compound & symmetry & case & theory & remark & result \\
\hline
c-Si & - & indium on a lattice site (In_{Si}), charge 0, spin 1/2, about Cs symmetry, nucleus: Si with 4 Si at 2.35 to 2.36 Å, 3.71 Å from the atom with the most spin, mean of 2 alike & hybrid DFT (HSE06) & the cell is far too small for this state & integrated spin magnetization in the atom's Voronoi volume 0.028 electrons; N_s↑ − N_s↓ in the atom's PAW sphere 0.001 electrons; p-orbital spin population in the atom's PAW sphere 0.013 electrons; d-orbital spin population in the atom's PAW sphere 0.001 electrons \\
β-N₄Si₃ & - & carbon–vacancy defect pair (C_{N}–v_{N}), charge -1, spin 1/2, on the N site with 3 Si at a mean 1.73 Å and the N site with 3 Si at a mean 1.74 Å, about Cs symmetry, nucleus: Si with 2 N at 1.77 Å and 1 C at 1.78 Å, 3.0 Å from the atom with the most spin & DD-PBE0 on HSE06 geometries & - & integrated spin magnetization in the atom's Voronoi volume 0.128 electrons \\
zinc-blende SiGe & F-43m & B on Si's site next to a vacancy of Si, an ordered alloy, charge -1, spin 1, about Cs symmetry, nucleus: Si with 4 Ge at 2.40 to 2.43 Å, 5.74 Å from the atom with the most spin, mean of 2 alike & DD-PBE0 on HSE06 geometries & - & integrated spin magnetization in the atom's Voronoi volume 0.058 electrons \\
3C-GaP & - & gallium–phosphorus divacancy (v_{Ga}–v_{P}), charge +1, spin 1/2, about Cs symmetry, nucleus: P with 4 Ga at 2.36 to 2.38 Å, 3.84 Å from the atom with the most spin & PBEsol on HSE06 geometries & - & integrated spin magnetization in the atom's Voronoi volume 0.041 electrons \\
cubic O₃Y₂ & - & missing yttrium atom (v_{Y}), charge 0, spin 1/2, on the Y site with 6 O at a mean 2.28 Å, about C2 symmetry, nucleus: Y with 6 O at 2.23 to 2.35 Å, 5.02 Å from the atom with the most spin, mean of 2 alike & r2SCAN on HSE06 geometries & - & integrated spin magnetization in the atom's Voronoi volume 0.001 electrons \\
4H-SiC & P63mc & F on C's site next to a vacancy of Si, 4H polytype, charge -2, spin 1/2, on the hexagonal site of Si and the quasi-cubic site of C, about C1 symmetry, nucleus: F with 1 Si at 1.63 Å, part of the defect, 2.75 Å from the atom with the most spin & hybrid DFT (HSE06) & - & integrated spin magnetization in the atom's Voronoi volume 0.013 electrons; p-orbital spin population in the atom's PAW sphere 0.005 electrons \\
monoclinic HfO₂ & P2₁/c, #14 & tungsten-on-hafnium substitution (W_{Hf}), charge 0, spin 1, about C1 symmetry, nucleus: Hf with 7 O at 2.05 to 2.24 Å, 3.42 Å from the atom with the most spin & PBEsol on HSE06 geometries & - & integrated spin magnetization in the atom's Voronoi volume 0.008 electrons \\
ordered Hf₀.₅Zr₀.₅O₂ & Pc, #7 & gallium-on-hafnium substitution (Ga_{Hf}), polar orthorhombic phase, Hf and Zr in alternate (001) planes, charge -2, spin 1/2, about C1 symmetry, nucleus: Hf with 7 O at 2.01 to 2.28 Å, 3.57 Å from the atom with the most spin & r2SCAN on HSE06 geometries & this charge is never the stable one & integrated spin magnetization in the atom's Voronoi volume 0.012 electrons \\
α-quartz O₂Si & - & carbon–fluorine defect pair (C_{Si}–F_{O}), charge 0, spin 1/2, about C1 symmetry, nucleus: Si with 4 O at 1.61 to 1.64 Å, 2.67 Å from the atom with the most spin & PBEsol on HSE06 geometries & - & integrated spin magnetization in the atom's Voronoi volume 0.006 electrons \\
InGaZnO4 & P2/m & Mg on Zn's site next to interstitial F, Ga and Zn ordered in rows, charge 0, spin 1/2, about C1 symmetry, nucleus: F with 1 Ga at 1.85 Å and 1 Mg at 1.88 Å, part of the defect, 2.26 Å from the atom with the most spin & r2SCAN on HSE06 geometries & a lower, rearranged state exists & integrated spin magnetization in the atom's Voronoi volume 0.035 electrons \\
cubic InP & F4̄3m, #216 & missing phosphorus atom (v_{P}), charge +2, spin 1/2, about C3v symmetry, nucleus: P with 4 In at 2.55 to 2.56 Å, 6.27 Å from the atom with the most spin, mean of 6 alike & DD-PBE0 on HSE06 geometries & this charge is never the stable one & integrated spin magnetization in the atom's Voronoi volume 0.004 electrons \\
O₄SiZr & I4₁/amd, #141 & missing zirconium atom (v_{Zr}), charge -3, spin 1/2, about Cs symmetry, nucleus: Si with 4 O at 1.58 to 1.66 Å, 3.24 Å from the atom with the most spin & PBEsol on HSE06 geometries & this charge is never the stable one; the state is in doubt & integrated spin magnetization in the atom's Voronoi volume -0.002 electrons \\
N₂OSi₂ & Cmc2₁, #36 & oxygen–vacancy defect pair (O_{N}–v_{N}), charge +1, spin 1/2, about C1 symmetry, nucleus: Si with 1 O at 1.63 Å and 1 N at 1.74 Å, 2.56 Å from the atom with the most spin & hybrid DFT (HSE06) & this charge is never the stable one & integrated spin magnetization in the atom's Voronoi volume 0.227 electrons; N_s↑ − N_s↓ in the atom's PAW sphere -0.004 electrons; p-orbital spin population in the atom's PAW sphere 0.068 electrons; d-orbital spin population in the atom's PAW sphere 0.026 electrons \\
wurtzite GaN & - & fluorine–fluorine defect pair (Fᵢ–Fᵢ), charge -1, spin 1/2, about Cs symmetry, nucleus: Ga with 4 N at 1.90 to 1.97 Å, 1.9 Å from the atom with the most spin, mean of 2 alike & r2SCAN on HSE06 geometries & - & integrated spin magnetization in the atom's Voronoi volume -0.009 electrons \\
rutile SnO2 & P42/mnm & Mg on Sn's site, charge -1, spin 1/2, about Cs symmetry, nucleus: Sn with 6 O at 1.99 to 2.17 Å, 2.17 Å from the atom with the most spin & r2SCAN on HSE06 geometries & - & integrated spin magnetization in the atom's Voronoi volume -0.007 electrons \\